compound	space group	system	functional	remark	result
the gas-phase dissociation Mo(O2CH)2 → Mo(O2CH) + O2CH	-	-	PBE0-D3(BJ)//ωB97X-D3(BJ)	not checked against measurements	bond dissociation energy (BDE) at 0 K 5.26 eV
Si–H bond oxidation in Si(OH)F2-H by aqueous H2O2	-	multistep oxidation in 1 M etchant with 3 extra explicit solvent waters	ωB97M-V/SMD//B3LYP-D4	this method missed its lab check	gas-phase electronic contribution to the activation free energy at 25 °C 50.4 kJ/mol; continuum solvation correction ΔΔG_solv to the free-energy barrier at 25 °C -11.7 kJ/mol; vibrational zero-point term in the activation Gibbs energy at T = 25 °C 3.2 kJ/mol; thermal enthalpy contribution to ΔG‡ at 25 °C -2.9 kJ/mol; contribution of the entropy of activation to ΔG‡ at 25 °C (−TΔS‡) 56.0 kJ/mol
cubic Au	Fm-3m, No. 225	interstitial P	r2SCAN + defect scattering theory	-	Δρ_0/c in the dilute limit 9.43 μΩ cm per at.%
amorphous GaZnO_x (Ga/Zn = 5/1)	-	O atom (neighbours Ga at 1.80 Å (which has 3 O), Ga at 1.82 Å (4 O), Zn at 2.08 Å (5 O); 3.03 Å from the defect) at an O vacancy (charge +1; the missing O was bonded to 2 Ga and 1 Zn; nearest metals Ga at 1.9 Å, Ga at 1.9 Å, Zn at 2.6 Å, Ga at 3.1 Å and Ga at 3.3 Å)	LAK on r2SCAN geometries	a learned potential made the glass; this form is never the stable one in HSE06	spin-up minus spin-down s-electron count in the atomic PAW sphere 0.002 electrons; p-electron spin moment of the atom within its PAW sphere 0.064 electrons
Co_W in free-standing monolayer 2H-WS2	-	-	r2SCAN+rVV10	a lower bound, as the guest's own compounds aren't counted; not checked against measurements	defect formation energy in the neutral charge state, W-rich limit, hcp Co reference 3.90 eV; defect formation energy in the neutral charge state, S-rich limit, hcp Co reference 1.35 eV
zircon (ZrSiO4)	-	interstitial Ar	HSE06	the carriers may be the host's own; a lower state may be missing; the guest may have taken a host atom's site; the host's gap may be too narrow; this method missed its lab check	transition level ε(+2/0) measured from the VBM 1.72 eV; transition level ε(+2/0) measured down from the CBM 4.73 eV
Mo(HI)(NH)(ads) on β-Mo2N(001) (Mo/N-term.)	-	-	r2SCAN+rVV10//rev-vdW-DF2	the same calculation in rev-vdW-DF2 missed its lab check	formation energy referenced to solid Mo and gas-phase HI, NH3 and H2 0.12 eV
MoNiP2	P63/mmc	r2SCAN structure	r²SCAN	-	ρ₀λ product along a (constant mean free path approximation) 21.2 ×10⁻¹⁶ Ω m²; (ρ₀λ)_c, constant mean free path 20.2 ×10⁻¹⁶ Ω m²; ρ_0λ from the directionally averaged conductivity in the constant-mean-free-path approximation 20.9 ×10⁻¹⁶ Ω m²